DFT results

r2SCAN shifted to the HSE06 gap predicts that Bi$_{4}$MgO$_{9}$ (P2/c, No. 13) has a refractive index n at 28° from [100] (λ = 589 nm) of 2.40, a refractive index n along [010] at λ = 589 nm of 2.49 and a refractive index n for 589 nm light polarised at 12° to the c axis of 2.58.
r2SCAN gives Ca$_{2}$Pd$_{4}$CuSb$_{3}$ (P$\bar{4}$m2, No. 115) a magnitude of the Cu quadrupole coupling constant of 12.4 MHz and a position of the highest-frequency peak in the copper NQR spectrum of 6.19 MHz.
r2SCAN predicts that YCo2B6 (Immm) has a mean Y Bader volume of 12.8 Å3, a mean Co Bader volume of 9.3 Å3 and a mean B Bader volume of 7.9 Å3.
r2SCAN+rVV10 predicts that La6RhSe5 (C2/m) has a lightness in the CIE L*a*b* color space of 53, an a* value of 7, a color parameter b* of -15 and a C* (CIELAB color) of 17.
r2SCAN+rVV10 predicts that the 121Sb Mössbauer spectrum of Y6BiSb2Te3 (C2/m) has a chemical isomer shift of antimony with respect to InSb of 1.72 mm/s, a Sb quadrupole coupling constant of -0.63 mm/s, a main component V$_{zz}$ of the EFG tensor at Sb of 1.44 ×10²¹ V/m² and an asymmetry parameter of the electric field gradient at Sb of 0.00.
HSE06 gives Rb$_{2}$OsOCl$_{5}$ (I4mm, No. 107) a magnitude of the largest Os magnetic moment within atomic spheres of 0.32 μB and a magnitude of the largest O magnetic moment within atomic spheres of 0.26 μB.
r2SCAN+rVV10 shifted to the HSE06 gap gives FrTlSb (C2/m) a refractive index n (λ → ∞) of 3.65, a high-frequency dielectric constant ε$_{∞}$ of 13.3, a 589 nm refractive index of 3.18, a long-wavelength birefringence of 1.678, a Δn(589 nm) of 0.391 and a threshold energy for direct absorption of 1 per micrometer of 0.75 eV.
r2SCAN gives K$_{3}$IF$_{8}$ (I4/mmm, No. 139) a m$_{e}$* of 4.10 m_e.
r2SCAN shifted to the HSE06 gap + SOC predicts that SrBi3CuS6 (Pmc21) has a real part of the refractive index for E ∥ a at 589 nm of 3.98, a refractive index n along [010] at λ = 589 nm of 4.04 and a refractive index for 589 nm light polarised parallel to the c-axis of 3.34.
r2SCAN gives Rb2SrP2O6 (C2/m) a hole effective mass m$_{h}$* at 13° from [001] of 0.90 m_e, a hole effective mass along [010] of 2.3 m_e and a hole mass 13° off the bc-plane normal of 3.4 m_e.
r2SCAN gives K$_{3}$Mg$_{2}$ZnF$_{9}$ (P$\bar{3}$m1, No. 164) a magnitude of the Zn quadrupole coupling constant of 0.388 MHz and a position of the highest-frequency peak in the zinc NQR spectrum of 0.116 MHz.
r2SCAN+rVV10 gives AgSbCl6 (C2/m) a mean Ag Bader volume of 18.8 Å3, a mean Sb Bader volume of 12.5 Å3 and a mean Cl Bader volume of 28.8 Å3.
HSE06 predicts that Ra$_{2}$CdReO$_{6}$ (Fm$\bar{3}$m, No. 225) has a calculated energy band gap of 1.3 eV.
r2SCAN gives Rb$_{3}$AgCr$_{2}$O$_{8}$ (P$\bar{3}$m1, No. 164) a m* of holes parallel to the (001) plane of 14 m_e.
r2SCAN predicts that BaY$_{4}$Si$_{5}$O$_{17}$ (P2$_{1}$/m, No. 11) has a band-gap shift per unit pressure of 43.4 meV/GPa, a calculated derivative of the band gap with respect to ln V of -5.00 eV, a calculated change in the smallest direct energy gap per unit volumetric strain of -4.69 eV and a K of 115 GPa.
r2SCAN predicts that NaEuFeH6 (F-43m) has an E$_{form}$ of -0.4 eV per atom.